Calculated properties

Calculations on ZrSnS2Se2 (P3m1) (+2.4% biaxial strain in the (0001) plane) with rev-vdW-DF2 yield a conduction-band effective mass of 0.46 m0.
With GFN1-xTB (tight binding), we obtain for GeSi10C5 (P3m1) a calculated energy gap of 0.00 eV.
With r²SCAN-L, we obtain for the Fe-Mn-Ni compound Fe3Mn2Ni (C2/m) (at 9 GPa) an electronic DOS in a window of about ±0.2 eV centered on the Fermi energy of 0.996 states/eV per atom, a spin polarization near EF of -8.12 % and a maximum local spin moment of 1.640 μB.
With DD-r²SCANH, we obtain for NaB6C (Amm2) (+2% biaxial strain in the (001) plane) a calculated direct gap Eg,dir of 2.522 eV.